{"formula": "Cu₂SiS₃", "sg": "Fdd2, orthorhombic", "xc": "r²SCAN", "volume [Å³/atom]": 17.4}
{"formula": "AgF₃", "sg": "Pnma, orthorhombic", "xc": "PET-MAD-S 1.6 (machine-learned potential)", "volume [Å³/atom]": 15.5}
{"formula": "LaH₂Cl", "sg": "R-3m, rhombohedral", "xc": "r2SCAN+D3(BJ)", "volume [Å³/atom]": 17.3}
{"formula": "ordered AlP₀.₆Sb₀.₄", "sg": "Imm2, orthorhombic", "xc": "GGA-PBEsol", "volume [Å³/atom]": 23.6}
{"formula": "HfSe₂", "sg": "R-3m, rhombohedral", "xc": "rev-vdW-DF2", "volume [Å³/atom]": 25.6}
{"formula": "Ni₇Pd₅", "sg": "Cmmm, orthorhombic", "xc": "r²SCAN", "volume [Å³/atom]": 12.6}
{"formula": "Pd₄Mo₄V₃Ti", "sg": "I4mm, tetragonal", "xc": "r²SCAN", "volume [Å³/atom]": 14.8}
{"formula": "Ca2LaInS4", "sg": "P2/m", "xc": "GGA-PBEsol", "volume [Å³/atom]": 24.5}